Computed values

* ReO3-type scandium fluoride, Mg_Sc: r2SCAN with HSE06 band edges (remark: further charges may be stable) unpaired-electron count n_unp at a net charge of 0 1, unpaired-electron count n_unp at a net charge of -1 0.00
* Sr2ZnP2 (Ibam), Li on Zn's site, in the growth that favours it most: r2SCAN+rVV10 with HSE06 band edges formation energy in the 0 charge state with the Fermi level at the valence band maximum 0.65 eV, formation energy in the -1 charge state with the Fermi level at the valence band maximum 0.67 eV